Formula; Space group; Theory; Result; experiment
intermetallic Ti2MoRh; P4/mmm; r²SCAN; "L* 83; a* 1; CIELAB b* 2; metric chroma C*_ab 2"; -
Rb2GeS3; C2/m; r2SCAN+rVV10; B_0 20 GPa; -
AuSnAs2 (gold tin arsenide); C2/m; r²SCAN; "11 component of the elastic stiffness tensor in Voigt notation 204 GPa; 12 component of the elastic stiffness tensor in Voigt notation 28.7 GPa; 13 component of the elastic stiffness tensor in Voigt notation 41.1 GPa; 22 component of the elastic stiffness tensor in Voigt notation 111 GPa; 23 component of the elastic stiffness tensor in Voigt notation 54.1 GPa; 33 component of the elastic stiffness tensor in Voigt notation 73.3 GPa"; -
MoBiO4Cl; C2/m; r²SCAN; energy offset between the first and second valence bands 0.10 eV; -
CrCmOS2; C2/m; r2SCAN shifted to the HSE06 gap; "n(0) 2.83; ε_∞ 8.03; optical constant n at 589 nm 3.20; birefringence Δn at long wavelengths 0.270; refractive-index anisotropy at 589 nm 0.422; direct-transition absorption onset at α = 1 × 10⁴ cm⁻¹ 2.31 eV"; -
intermetallic Zr2FeAu; P4/mmm; r²SCAN; "unscreened Drude plasma energy 4.29 eV; lowest principal unscreened plasma frequency 2.91 eV; lowest plasmon energy ħω_pl 13.29 eV; absorptance averaged over the solar spectrum in the opaque limit 42 %; luminous transmittance T_lum for a 10 nm thin film 28 %; width of the hyperbolic region 0.00 eV"; -
TlMn2Cl5 (thallium manganese chloride); Cmcm; r2SCAN+U+rVV10 shifted to the HSE06 gap; "direct-transition absorption onset at α = 1 × 10⁴ cm⁻¹ 5.06 eV; theoretical absorption edge offset above E_g 0.16 eV; direct-transition absorption onset at α = 10 × 10⁴ cm⁻¹ 5.40 eV; direct optical absorption coefficient α at λ = 589 nm 0.00 per μm; ideal solar cell efficiency η (thickness L = 0.5 μm, direct absorption) 0.0 %"; -
Ba2GdNpO6 (barium gadolinium neptunium oxide); Fm-3m; r²SCAN; V/N 16.9 Å3/atom; -
Ac3O4At; P4/mmm; r2SCAN shifted to the HSE06 gap; "n(0) 2.08; ε_∞ 4.33; optical constant n at 589 nm 2.14; birefringence Δn at long wavelengths 0.072; refractive-index anisotropy at 589 nm 0.088; Abbe number V_d 24"; -
Ba2Cu3F12; P-1; r²SCAN; "44 component of the elastic stiffness tensor in Voigt notation 35.9 GPa; 55 component of the elastic stiffness tensor in Voigt notation 35.6 GPa; 66 component of the elastic stiffness tensor in Voigt notation 31.1 GPa; 14 component of the elastic stiffness tensor in Voigt notation -4.5 GPa; 15 component of the elastic stiffness tensor in Voigt notation 5.0 GPa; 16 component of the elastic stiffness tensor in Voigt notation 8.3 GPa"; -
BiInSn2Te5 (bismuth indium tin telluride); Cmc2_1; r2SCAN+rVV10; "d_NN(In–Te) 2.75 Å; d_NN(Sn–Te) 3.01 Å; d_NN(Bi–Te) 3.05 Å"; -
PbSr3Br6Cl2; C2/m; r2SCAN+rVV10; "d_NN(Sr–Cl) 2.91 Å; d_NN(Pb–Br) 3.01 Å"; -
Sc5Si3 (scandium silicide); I4/mcm; r²SCAN; "G-modulus 49.9 GPa; modulus of elasticity 126 GPa; Poisson's ratio 0.26; mass per unit volume 3.34 g/cm^3; B 85.6 GPa; universal anisotropy index A^U 1.1"; Sc5Si3 (P63/mcm): density 3.299 g/cm³ (X-ray)
LaPtZnGe2 (lanthanum platinum zinc germanide); P4/nmm; r²SCAN; worst-axis resistivity scaling figure of merit ρ_0 × λ 50.4 ×10⁻¹⁶ Ω m²; -
Co6GaAl5; Cmmm; r²SCAN; "G-modulus 129 GPa; modulus of elasticity 312 GPa; Poisson's ratio 0.21; mass per unit volume 6.76 g/cm^3; B 176 GPa; universal anisotropy index A^U 0.24"; -
Sc2Cu4Zn3; C2/m; r²SCAN; "shortest Cu–Cu bond length 2.40 Å; d_NN(Cu–Zn) 2.55 Å; d_NN(Sc–Cu) 2.61 Å"; -